Calculated properties

[DFT-PBEsol] RuSi2 [Cmce]: V/N = 13.8 A^3/atom
[DFT-r2SCAN] tetragonal ordered RhIn0.2Al0.8 [No. 123]: V/N = 13.9 A^3/atom